With PBEsol, we obtain for WMoB4 (R-3m) (-0.75% biaxial strain in the (10-10) plane) a strain perpendicular to the (10-10) plane of 0.402 %.
Calculations on InBP₂ (#160) ((10-10) plane strained biaxially by +3%) with PBE yield a strain perpendicular to the (10-10) plane of -2.059 %.
Calculations on Na₂Sb₄O₁₁ (#167) ((10-10) plane strained biaxially by -1%) with r2SCAN yield a strain perpendicular to the (10-10) plane of 0.967 %.
Calculations on RhPt (#166) ((10-10) plane strained biaxially by -1.5%) with PBEsol yield a strain perpendicular to the (10-10) plane of 1.558 %.